First-principles data

r2SCAN run on K2CuF4 (Cmce, #64) finished: band-gap shift per unit pressure = -86.4 meV/GPa, calculated dE_g/d ln V = 3.63 eV, calculated change in the smallest direct energy gap per unit volumetric strain = 3.70 eV, d ln μ/d ln V of the magnetic moment μ = 0.10, bulk modulus under hydrostatic loading = 42.0 GPa [expt.: K2CuF4 (tetragonal): bulk modulus = 37.63 GPa (298 K, adiabatic, Hill average of measured single-crystal constants, Brillouin scattering)]